Crystal; Symmetry; Case; Method; Remark; Bulk modulus [GPa]
Fe₂Pd₉Bi; I4/mmm; I4/mmm order with 67% unlike pairs; DFT-PBEsol; not the ground state; 182